Computed values

crystal & space group & system & theory & remark & result \\
\hline
amorphous InGaZnO$_{4}$ & - & O atom (bonded to 2 In and 1 Ga; 3.87 Å from the defect) at an O vacancy (charge +2; the missing O was bonded to 3 In; nearest metals In at 2.1 Å, In at 2.2 Å, In at 2.2 Å, Zn at 3.0 Å and In at 3.2 Å) & HSE06 on r2SCAN geometries & such values missed their lab check; a learned potential made the glass & quadrupole coupling C_Q of ¹⁷O 5.94 MHz \\
a single Ag adatom on bare monoclinic HfO2(-111) & - & unreacted with the surface & rev-vdW-DF2 & the same calculation in r2SCAN+rVV10 missed its lab check & binding energy against the free atom (positive if bound) 0.69 eV \\
gaseous RhCl2(OH) & - & name: dichloro(hydroxo)rhodium & ωB97M-V//ωB97X-D3(BJ) & not checked against measurements; a ground state's spin is unsure & vertical ionization energy 10.02 eV; adiabatic ionization energy 9.94 eV; vertical electron affinity 2.56 eV; adiabatic electron affinity 3.71 eV \\
Ti–O bond cleavage in Ti(OH)$_{3}$-OTi(OH)$_{3}$ (a cluster model of TiO$_{2}$) by aqueous NH$_{2}$OH attacking through its O atom & - & 3 additional explicit water molecules, 1 M etchant, alternative to the lowest pathway found, incoming group binds to the metal first & r2SCAN-D4/SMD//B3LYP-D4 & this method missed its lab check; the metal has fewer neighbors than in many solids, so may react far more easily than its film; the metal may hold too few waters; ωB97M-V's barriers on metals are below measured ones; forms with a further bridge, which can be much lower, were left out & Gibbs energy barrier at 25 °C (largest rise from the reactants or any minimum reached first) 42.4 kJ/mol \\
isolated Ca⁰–Te⁰ atom pair & - & lowest electronic state found, unrestricted calculation & scalar-relativistic r2SCAN & - & expectation value of S² (0.6 Å apart) 2.01; expectation value of S² (0.7 Å apart) 2.01; expectation value of S² (0.8 Å apart) 2.01; expectation value of S² (0.9 Å apart) 2.00; expectation value of S² (1 Å apart) 2.01; expectation value of S² (1.1 Å apart) 2.01 \\
bond cleavage in CH$_{2}$CCH$_{2}$* yielding CH$_{2}$CCH* and H* on the Mo/N-terminated (001) facet of β-phase Mo$_{2}$N & - & - & harmonic transition-state theory on RPBE//rev-vdW-DF2 & - & log10 of the forward rate constant in s⁻¹ (200 °C) 8.8; log10 of the forward rate constant in s⁻¹ (300 °C) 9.6; log10 of the forward rate constant in s⁻¹ (400 °C) 10.2; log10 of the backward rate constant in s⁻¹ (300 °C, per site at unit coverages) 8.5; log10 of the reaction probability per collision from the gas (300 °C) 0.0 \\
monoclinic Hf$_{0.5}$Zr$_{0.5}$O$_{2}$, space group P21/c, with Sn substituted on 6.25% of the cation sublattice & - & on a (001) polar-phase template at -2% epitaxial strain, in its own energetically favored orientation, one Hf$_{15}$Zr$_{15}$Sn$_{2}$O$_{64}$ quasirandom configuration & r2SCAN+rVV10 & not checked against measurements & mean static permittivity (at fixed strain) 17.6; static permittivity normal to the film (at fixed strain, with its long axis along the film's normal and its twofold axis in the film's plane) 15.2; mean optical permittivity 4.74; lowest principal static permittivity (at fixed strain) 14.8; middle principal static permittivity (at fixed strain) 18.4; highest principal static permittivity (at fixed strain) 19.5 \\
Ru(EtCp)2 adsorbed on Ru(0001), with a full layer of H in fcc hollows & - & adsorbed as the whole molecule, 0.99 per square nanometre & r2SCAN+rVV10 & - & deformation energy of the surface 0.00 eV; deformation energy of the adsorbate 0.01 eV; interaction energy of the deformed adsorbate and surface -0.91 eV; nonlocal dispersion term of the adsorption energy -0.76 eV \\
diamond cubic silicon & Fd$\bar{3}$m, #227 & point defect C$_{i}$, charge -1, spin 1/2, about Cs symmetry, nucleus: Si with 1 C at 1.81 Å and 3 Si at 2.32 to 2.44 Å, 2.71 Å from the atom with the most spin & DD-PBE0 on HSE06 geometries & - & net spin on the atom (in its Voronoi cell) 0.019 electrons \\
the gas-phase dissociation Ir(acac)(chd) → Ir(chd) + acac & - & acac: acetylacetonato, chd: 1,3-cyclohexadiene & ωB97M-V//ωB97X-D3(BJ) & not checked against measurements & bond dissociation energy at 0 K 5.23 eV \\
OH/H$_{2}$O-terminated GaN(0001) (3:1 ratio, all surface Ga atoms capped) & - & band of the O-H stretch of weakly hydrogen-bonded OH bonded to Ga (5 modes per cell), A$_{cell}$ = 1.0 nm² & DFT-PBEsol & the slab has an unscreened polarization field & harmonic wavenumber (intensity-weighted mean) 3449 cm-1 \\
amorphous WO$_{3}$ surface bearing 4.1 OH groups per square nanometer, a model of the native oxide on W metal & - & reaction O-H* + MoO2Cl2 → O-MoO2Cl* + HCl at a full inhibitor layer of acetic acid (bound by AcOH + OH* → C2H3O2* + H2O; 3.4 per nm²), less one molecule per cell,, slab cell with a surface area of 1.46 nm² & r2SCAN+rVV10 & not checked against measurements; one patch of a glass that a learned potential made & transition-state energy (relative to the separated reactants) 0.00 eV; activation barrier (from the adsorbed state) 0.82 eV; shift of the transition-state energy by the inhibitor (inhibited less uninhibited surface, each at its best site) 0.29 eV; reaction energy (from the separated reactants to the adsorbed products) -0.22 eV \\